{"compound": "PuMg2", "space_group": "Fd-3m, no. 227", "method": "r2SCAN", "mean atomic volume [Å^3/atom]": 26.1}
{"compound": "HfNiSi3", "space_group": "Cmmm, no. 65", "method": "PBEsol", "Debye characteristic temperature from elastic data [K]": 488.8}
{"compound": "LiSb3O4Br2", "space_group": "Amm2, no. 38", "method": "HSE06", "distance from bromine to the furthest atom in its first coordination sphere [Å]": 4.314}
{"compound": "Rb4OsO4", "space_group": "C2/m, no. 12", "method": "MACE-MPA-0+D3(BJ) (machine-learned potential)", "lowest ω_opt(Γ) (< 0 if imaginary) [1/cm]": 75.79}
{"compound": "Mn2IrCo2PdGa2", "space_group": "P-4m2, no. 115", "method": "PET-OMat-S (machine-learned potential)", "modulus of rigidity (Hill average) [GPa]": 70.24, "Young's modulus (Voigt–Reuss–Hill average) [GPa]": 184.7, "elastic modulus C11 [GPa]": 289.7, "elastic modulus C12 [GPa]": 66.28, "elastic modulus C13 [GPa]": 141.6, "elastic modulus C33 [GPa]": 217.5}
{"compound": "Zr2TiCrN4", "space_group": "Imma, no. 74", "method": "SevenNet-l3i5 (machine-learned potential)", "formation energy per atom [eV atom⁻¹]": -1.27}
{"compound": "Hf6CoS2", "space_group": "P-62m, no. 189", "method": "LDA", "N(E) within ~0.2 eV of EF [states/eV per atom]": 0.527}
{"compound": "Pd3PtTe6", "space_group": "R3m, no. 160", "method": "MACE-MPA-0 (machine-learned potential)", "bulk modulus K [GPa]": 41}
{"compound": "ThSi2-type BaGe2", "method": "r2SCAN", "N(E) within ~0.2 eV of EF [states/eV per atom]": 0.345}
{"compound": "Ba4Zr3TiO12", "space_group": "P4/mmm, no. 123", "system": "at 6 GPa", "method": "PBEsol", "mean atomic volume [Å^3/atom]": 13.7}
{"compound": "Pb2ZnGe2O7", "space_group": "P-421m, no. 113", "method": "SevenNet-0 (machine-learned potential)", "mean atomic volume [Å^3/atom]": 15.9}
{"compound": "Ca3V2O8", "space_group": "C2/m, no. 12", "method": "PET-OMat-S (machine-learned potential)", "mean atomic volume [Å^3/atom]": 13.7}
{"compound": "IrCuAl6", "space_group": "P-6m2", "method": "r2SCAN", "computed E_gap [eV]": 0.00}
{"compound": "RuNi3Ge2Si2", "space_group": "Amm2, no. 38", "system": "-2% uniaxial strain along [010]", "method": "r2SCAN", "N(E) within ~0.2 eV of EF [states/eV per atom]": 0.207, "strain energy per atom [meV/atom]": 0.730, "uniaxial stress σ (positive in tension) [GPa]": -0.882}
{"compound": "W4Se5S3", "space_group": "Cm, no. 8", "system": "+1.5% uniaxial strain along [010], other dimensions held", "method": "GFN1-xTB (tight binding)", "computed E_gap [eV]": 1.81}
{"compound": "PbHg2S2Se", "space_group": "C2, no. 5", "system": "on the lattice of CdHg2S2Se", "method": "r2SCAN+rVV10", "computed E_gap [eV]": 0.93}
{"compound": "Hf2PdN", "space_group": "Cmcm", "system": "+2% uniaxial strain along [100]", "method": "HSE06", "computed E_gap [eV]": 0.00}
{"compound": "Ta2MnS2Se4", "space_group": "P3m1", "system": "no spin", "method": "OFR2", "N(E) within ~0.4 eV of EF [states/eV per atom]": 0.745}
{"compound": "TiNbAl6", "space_group": "Cmmm, no. 65", "method": "r2SCAN", "crystallographic density Dx [g cm⁻³]": 3.998, "mean nearest-neighbour (NN) spacing [Å]": 2.697, "a [Å]": 5.411, "lattice parameter b [Å]": 16.24, "cell parameter along the c axis [Å]": 8.586, "⟨d⟩ from the Ti site to its 12 NNs [Å]": 2.813}
{"compound": "YNi2TaO6", "space_group": "R3", "system": "on the lattice of ScNi2TaO6", "method": "TASK", "magnetization M [μB/atom]": 0.00}
{"compound": "C10H8As3O6V", "space_group": "C2", "method": "r2SCAN+D3(BJ)", "formation energy per atom [eV atom⁻¹]": -0.23}
{"compound": "Zr2WSi2", "space_group": "P4/mbm, no. 127", "method": "TM", "formation energy per atom [eV atom⁻¹]": -0.87}
{"compound": "CaMg", "space_group": "Pm-3m, no. 221", "method": "PBEsol", "elastic modulus C44 [GPa]": 26.92, "isotropic Poisson ratio (VRH)": 0.269, "polycrystalline longitudinal sound velocity [km/s]": 5.108, "polycrystalline transverse sound velocity [km/s]": 2.871, "Debye characteristic temperature from elastic data [K]": 305.3}
{"compound": "InGa6As3Sb4", "space_group": "R3m, no. 160", "method": "MACE-MPA-0 (machine-learned potential)", "formation energy per atom [eV atom⁻¹]": -0.18}
{"compound": "HfTiZr4In4", "space_group": "P4/m, no. 83", "method": "PET-OMat-S (machine-learned potential)", "modulus of rigidity (Hill average) [GPa]": 54.12, "Young's modulus (Voigt–Reuss–Hill average) [GPa]": 136.3, "elastic modulus C11 [GPa]": 159.0, "elastic modulus C12 [GPa]": 56.93, "elastic modulus C13 [GPa]": 74.69, "elastic modulus C33 [GPa]": 122.0}
{"compound": "CaPbTe2", "space_group": "P4/mmm", "method": "RPA@r2SCAN", "remark": "doubtful: it includes the strain energy of another functional's geometry", "formation energy per atom [eV atom⁻¹]": -1.16}
{"compound": "Ag4In3SbO4S4", "space_group": "I4mm", "method": "SevenNet-0 (machine-learned potential)", "formation energy per atom [eV atom⁻¹]": -0.64}
{"compound": "Ti3Si4C7", "space_group": "R3m, no. 160", "system": "+0.8% biaxial strain in the (0001) plane", "method": "r2SCAN", "hole effective mass mh* harmonically averaged over directions [m0]": 0.743, "strain energy per atom [meV/atom]": 1.947, "direction-averaged in-plane stress σip (positive for tension) [GPa]": 3.473}
{"compound": "Cs2Hg2S3", "space_group": "C2/m, no. 12", "method": "HLE17", "remark": "doubtful", "hole effective mass mh* harmonically averaged over directions [m0]": 1.036}
{"compound": "BeMg2Te2Se", "space_group": "Cm", "method": "r2SCAN", "hole effective mass mh* harmonically averaged over directions [m0]": 0.507, "modulus of rigidity (Hill average) [GPa]": 16.20, "Young's modulus (Voigt–Reuss–Hill average) [GPa]": 43.41, "isotropic Poisson ratio (VRH)": 0.340, "polycrystalline longitudinal sound velocity [km/s]": 4.123}
{"compound": "BaSrPb2Te4", "space_group": "P2/m, no. 10", "method": "HSE06", "computed E_gap [eV]": 2.15}
{"compound": "InSbO2", "space_group": "R-3m, no. 166", "method": "HSE06", "mean atomic volume [Å^3/atom]": 15.8}